First-principles data

Crystal  Space group  Method  Result
CrCsS4Sn  Pm  r²SCAN+rVV10  electron effective mass 0.70 m_0
AuNiZn  I4mm  r²SCAN  bare conduction-electron plasma energy Ep 6.40 eV; minimum unscreened plasma energy over polarizations 6.08 eV; LSPR quality factor −ε′/ε″ (λ = 633 nm) 0.53; solar-weighted absorptance of an optically thick sample 33 %; visible light transmission (VLT) through a 10 nm film 33 %; hyperbolic spectral bandwidth Δ(ħω) 0.00 eV
thallous fluoride  P4/nmm  r²SCAN+rVV10  density of states effective mass for electrons 1.0 m_0; effective conduction band density of states (300 K) 2.6e+19 cm⁻³; CB1–CB2 separation 0.43 eV; effective mass of holes 2.1 m_0; hole DOS effective mass 6.8 m_0; NV (300 K) 4.5e+20 cm⁻³
Au4BaCa2La  R-3m  r²SCAN  DOS at the Fermi level 0.56 per eV per atom
AuRhTi  Imm2  r²SCAN  bare conduction-electron plasma energy Ep 3.70 eV; minimum unscreened plasma energy over polarizations 3.02 eV; energy of the lowest-lying plasmon 11.36 eV; solar-weighted absorptance of an optically thick sample 46 %; visible light transmission (VLT) through a 10 nm film 14 %; hyperbolic spectral bandwidth Δ(ħω) 0.00 eV
CuScSe2  P3m1  r²SCAN  stiffness coefficient c11 130 GPa; stiffness coefficient c12 53.8 GPa; stiffness coefficient c13 48.6 GPa; stiffness coefficient c33 125 GPa; stiffness coefficient c44 25.5 GPa; stiffness coefficient c14 6.2 GPa
MgPd2Ta  P4/mmm  r²SCAN  bare conduction-electron plasma energy Ep 5.82 eV; minimum unscreened plasma energy over polarizations 5.52 eV; energy of the lowest-lying plasmon 11.40 eV; LSPR quality factor −ε′/ε″ (λ = 633 nm) 0.47; solar-weighted absorptance of an optically thick sample 35 %; visible light transmission (VLT) through a 10 nm film 29 %
Ag3PtTi8  P4/mmm  r²SCAN  electron occupation of the 3d subshell per titanium atom 2.9; titanium 3d band centre (filled states only, Fermi level at zero) -1.44 eV; electron occupation of the 5d subshell per platinum atom 8.9; platinum 5d band centre (filled states only, Fermi level at zero) -4.36 eV; electron occupation of the 4d subshell per silver atom 9.7; silver 4d band centre (filled states only, Fermi level at zero) -5.42 eV